{"compound": "La3GeC", "space_group": "P4/mmm", "method": "r2SCAN meta-GGA", "crystallographic density Dx [g/cm3]": 6.44, "cohesive energy (E_coh) [eV/atom]": 5.10, "density of states at the Fermi energy [per eV per atom]": 0.664}